ordered In0.25Al0.75As [No. 215], Cu(Al) center, atomically ordered alloy; DFT-r2SCAN; distance from the Cu atom to its nearest neighbour, As (charge -1): 2.41 Å; displacement of the Cu atom from the lattice site (charge -1): 0.01 Å; distance from the Cu atom to its nearest neighbour, As (charge -2): 2.39 Å; displacement of the Cu atom from the lattice site (charge -2): 0.01 Å